Te on Hg's site in HgCdTe2 in Pmn21 (in the growth that favours it most) was studied in r²SCAN+rVV10 with HSE06 band edges, where its defect formation energy at mid-gap equals 1.19 eV.
NbTeSe in R3m was studied in r²SCAN+rVV10, where its net magnetic moment μ equals 0.28 μ_B/atom.
Within DD-RSH-CAM, a Se vacancy defect (Vac_Se) in Mg₃Te₂Se in Cc is found to have an ε(+2/0) − Ev of 2.04 eV, an Ec − ε(+2/0) of 1.89 eV, an ε(0/−1) − Ev of 3.40 eV, an Ec − ε(0/−1) of 0.53 eV, an ε(−1/−2) − Ev of 3.88 eV and an Ec − ε(−1/−2) of 0.05 eV.
Within r2SCAN, the (101̄0) surface of La₃FeSiS₇ in P6₃ (a half layer of Fe termination above S, from the bulk band edges) is found to have an ionisation energy of 3.65 eV.
The (201̄) surface of PdSiS₃ in C2/m (S termination above Pd, from the bulk band edges) was studied in HSE06, where its ionisation energy equals 6.71 eV.
S vacancy in CdGaSbS in R3m (in the growth that favours it most) was studied in r²SCAN+rVV10 with HSE06 band edges, where its defect formation energy at mid-gap equals 1.33 eV.
Within r2SCAN, a self-trapped electron in Mg2AsN3 in Cmc21 (remark: no self-trapped carrier was found) is found to have a stabilisation energy of the self-trapped state of 0.00 eV.
Within r2SCAN, the (110) surface of YScZnGa in F4̄3m (YScZnGa termination above YScZnGa) is found to have a surface energy γ of 1.25 J/m2.
The C–Se complex (C_P–Se_P) in zinc-blende InP was studied in HSE06, where its association energy (isolated defects minus complex) for (C_P-Se_P)⁰ from C_P⁻¹ + Se_P⁺¹ equals 0.33 eV.
Within r2SCAN, the (001) surface of AlTi₂O₅ in Cmcm (Ti termination above O) is found to have a surface energy γ of 1.34 J/m2.
ScSiSe₃ in R3̄ was studied in r²SCAN+rVV10, where its NN Si–Si separation equals 2.25 angstrom, its shortest Si–Se distance equals 2.29 angstrom and its shortest Sc–Se distance equals 2.74 angstrom.
Within r²SCAN+U, the (213̄4) surface of La₃MoO₆ in R3̄ (LaO termination above LaO and O) is found to have a surface energy γ of 1.01 J/m2.
Within r2SCAN, C on As's site next to Te on As's site in zinc-blende GaAs in F-43m is found to have a ΔE relative to the closest pair (lowest found, q = 0, d = 5.67 Å) of 0.09 eV.
Within r²SCAN with HSE06 band edges, a Ge interstitial (Geᵢ) in Ge(SO₃)₂ in P2₁/c (under the most favorable growth conditions for the defect) (remark: further charges may be stable) is found to have a defect formation energy at mid-gap of 3.72 eV.
Within r2SCAN, the (001) surface of Ca2AgSi3 in Fmmm (ending in half a plane of Ca over AgSi) is found to have a vacuum work function of 2.87 eV.
A disordered solid solution of In₅.₃₃₃Sc₀.₆₆₇WO₁₂ in R3̄ was studied in r2SCAN, where its mean nearest-neighbour In–O distance equals 2.19 angstrom and its mean nearest-neighbour Sc–O distance equals 2.15 angstrom.
Within r²SCAN+rVV10 with HSE06 band edges, Si replacing Al (Si_Al) in Ag₂GaAlSe₄ in I4̄ (under the most favorable growth conditions for the defect) is found to have a defect formation energy at mid-gap of 0.51 eV.
N replacing Se (N_Se) in ternary skutterudite Rh₂Ge₃Se₃ (18f site at (0.05, 0.6, 0.6), most favorable growth conditions for the defect) was studied in r²SCAN with HSE06 band edges, where its defect formation energy at mid-gap equals 2.95 eV.
The (100) surface of Mg₄CdS₅ in I4̄m2 (Mg₄CdS₅ termination above Mg₄CdS₅) was studied in r2SCAN, where its surface energy γ equals 0.63 J/m2.
Within r²SCAN with HSE06 band edges, Cu vacancy in LaCuHf2N4 in Cmcm is found to have an ε(0/−1) − Ev of 0.00 eV and an Ec − ε(0/−1) of 1.00 eV.
The (210) surface of PtSnTe in P2₁3 (Sn termination above Pt) was studied in r2SCAN, where its surface energy γ equals 0.90 J/m2.
Within r²SCAN with HSE06 band edges, N replacing O (N_O) in Pb₃ZrTi₂O₉ in Pmm2 (Wyck. 1c, x/a = 0.5, y/b = 0, z/c = 0.65) is found to have a ZPL of the conduction-band-to-defect transition (initial charge state 0) of 2.70 eV, a dFC (electron capture, initial charge state 0) of 0.83 eV, an average phonon energy ⟨ħω⟩ for electron trapping at a defect of charge 0 of 58 meV, a lower-bound estimate of the Huang–Rhys parameter S for electron trapping in charge state 0 of 14.3, a classical barrier for electron capture by multiphonon emission at a center of charge 0 of 1.05 eV and a vertical emission energy for radiative electron capture by the 0 state of 1.86 eV.
A disordered solid solution of ZrS₂.₆₆₇Se₀.₃₃₃ in P2₁/m was studied in r²SCAN+rVV10, where its mixing enthalpy equals 3.0 meV per atom, its Ω (regular solution model) equals 0.041 eV per shared site, its D_calc equals 3.96 g cm⁻³ and its excess volume relative to Vegard's law equals 0.2 %.
Within r2SCAN, the (210) surface of cubic perovskite SrSiO₃ (a half layer of SrO termination above SiO₂) is found to have a filled surface-state position with respect to the VB maximum of 0.18 eV and an average surface stress (fxx + fyy)/2 (positive in tension) of -1.8 N/m.
The (100) surface of Pt₅GaP in P4/mmm (a half layer of Pt₂Ga termination above Pt₃P) was studied in r2SCAN, where its Pt surface-atom displacement along the outward normal, referenced to the slab center equals -0.17 angstrom and its Ga surface-atom displacement along the outward normal, referenced to the slab center equals 0.16 angstrom.
Within r²SCAN with HSE06 band edges, N replacing S (N_S) in ZrP₂S₆ in P4₂/m (lattice site 8k, frac. coords. 0.21 0.31 0.18, growth environment most conducive to this defect) (remark: further charges may be stable) is found to have a formation energy E_f of the defect with charge +2 for a Fermi level at the top of the valence band of 1.92 eV, a formation energy E_f of the defect with charge +1 for a Fermi level at the top of the valence band of 1.51 eV and a formation energy E_f of the defect with charge -1 for a Fermi level at the top of the valence band of 2.92 eV.
F replacing Se (F_Se) in Ag₃NbSe₂S₂ in Cmm2 was studied in r²SCAN+rVV10 with HSE06 band edges, where its full width at half maximum of the emission band at 300 K for hole capture at charge 0 equals 0.37 eV.
The (001) surface of MnAl₂Te₄ in I4̄2m (a half layer of Mn termination above 2 Te) was studied in r²SCAN+rVV10, where its on-site magnetic moment μ of the outermost Mn atoms equals 4.15 μB.
Within r2SCAN, Bi₄FeS₇ in C2/m is found to have a net magnetic moment μ of 0.00 μ_B/atom.
An In vacancy defect (Vac_In) in Bi₄In₂S₉ in P3̄c1 (under the most favorable growth conditions for the defect) was studied in r²SCAN+rVV10 with HSE06 band edges, where its formation energy E_f of the defect with charge +3 for a Fermi level at the top of the valence band equals -0.14 eV, its formation energy E_f of the defect with charge +2 for a Fermi level at the top of the valence band equals 0.35 eV, its formation energy E_f of the defect with charge +1 for a Fermi level at the top of the valence band equals 0.59 eV, its formation energy E_f of the defect with charge -1 for a Fermi level at the top of the valence band equals 1.80 eV and its formation energy E_f of the defect with charge -3 for a Fermi level at the top of the valence band equals 2.50 eV.
Within r²SCAN+rVV10, the (100) surface of SrAs2O4 in C2 (ending in 2 As over 2 O, from the bulk band edges) is found to have an ionisation energy of 6.13 eV.
The (100) surface of TbIr₄B₄ in P4₂/n (Tb termination above Ir and, on the other side, Ir termination above IrB) was studied in r2SCAN, where its mean specific surface energy equals 1.90 J/m2 and its average isotropic surface stress (positive = tensile) equals -2.1 N/m.